[transition-state theory on ωB97M-V//r²SCAN+rVV10] amorphous SiO2 surface with an OH density of 4.1 nm⁻², Hf(NO3)4 adsorbed on a full inhibitor layer of acetic acid (bound by AcOH + OH* → C2H3O2* + H2O; 3.4 per nm²), 10 Pa gas pressure, 1.45 nm² cell (remark: not checked against measurements; one patch of a glass that a learned potential made; the slab has a lower form; with estimated vibrations): log10 θ_eq of the intact molecule at 250 °C, neglecting reactions = -1.9
[transition-state theory on rev-vdW-DF2//r²SCAN+rVV10] clean Co(0001), bis(ethylcyclopentadienyl)ruthenium adsorbed on a full inhibitor layer of acetic acid (bound by AcOH → C2H3O2* + ½ H2; 6.8 per nm²), 10 Pa gas pressure, 1.47 nm² cell (remark: not checked against measurements; with estimated vibrations): log10 θ_eq of the intact molecule at 250 °C, neglecting reactions = -9.7